DFT-LDA run on (Nd, H) co-doped rutile TiO2 (1 Ti-site Nd and 1 interstitial H in 16 f.u.), minimum-energy configuration among those examined, no residual stress, sp. gr. P1, rutile parent-cell axes (a ≤ b) (remark: not checked against measurements; the rutile cell is partly reconstructed; the rutile cell can't hold a distortion that may lower it; the cell is polar, so this may be a frozen ferroelectric's response; undoped rutile TiO2 comes out much too soft; includes local shifts around the defects) finished: ionic polarization calculated from formal charges = 10.4 μC/cm2
r²SCAN+rVV10 run on anatase TiO2 co-doped with 1 P on Ti and 1 N on O sites per 16 formula units, most stable arrangement identified, P1 cell fully relaxed at 0 GPa, ideal anatase axis convention with a ≤ b (remark: not checked against measurements; the cell is polar, so this may be a frozen ferroelectric's response; includes local shifts around the defects) finished: ionic polarization calculated from formal charges = 10.4 μC/cm2
r²SCAN+rVV10 run on anatase-phase TiO2 in which 1 Dy and 1 Ta replace Ti atoms in a cell of 16 formula units, most stable arrangement identified, P1 cell fully relaxed at 0 GPa, ideal anatase axis convention with a ≤ b (remark: not checked against measurements; the cell is polar, so this may be a frozen ferroelectric's response; includes local shifts around the defects) finished: ionic polarization calculated from formal charges = 2.3 μC/cm2